Computed values

[PBEsol] Ba3TaS6 in C2/m: formation energy from the elements = -1.5 eV/atom
[PBEsol] CdIn2HfO6 in P-6m2: formation energy from the elements = -1.9 eV/atom
[PBEsol] MnNi14Sn in P4/mmm: formation energy from the elements = 0.0 eV/atom
[MACE-MPA-0+D3(BJ) (machine-learned potential)] Sn3PtS2Se6 in P2/m: formation energy from the elements = -0.4 eV/atom
[RPA@r2SCAN] Sn3TeS3Se2 in P3m1: formation energy from the elements = -0.4 eV/atom
[PBEsol] Sc3FeGa3Ge2 in P-62m: formation energy from the elements = -0.7 eV/atom
[PET-OMAD-S (machine-learned potential)] B7As3Bi4 in R3m: formation energy from the elements = 0.6 eV/atom
[r²SCAN] W3S2 in I4/mmm (remark: doubtful: it includes the strain energy of another functional's geometry): formation energy from the elements = 0.0 eV/atom